DFT results

| Crystal | Case | Method | Remark | Quadrupole coupling C_Q of ¹⁷O [MHz] |
|---|---|---|---|---|
| InGaZnO4 (amorphous) | O atom (bonded to 2 In and 1 Zn; to 3 In and 1 Zn without the defect; 3.46 Å from the defect) at an O vacancy (charge +2; the missing O was bonded to 1 In and 3 Zn; nearest metals Zn at 2.0 Å, In at 2.2 Å, Zn at 2.4 Å, Zn at 2.7 Å and Zn at 3.3 Å) | LAK on r²SCAN geometries | such values missed their lab check; a learned potential made the glass; includes a lasting rearrangement of the glass | 3.77 |